Simulation summary

## BaCaCu4In2 [Pmm2]
AM05 results
remark: doubtful: it includes the strain energy of another functional's geometry
alloy formation enthalpy from the Pmma parent compounds CaCu2In and BaCu2In: 34.58 meV/atom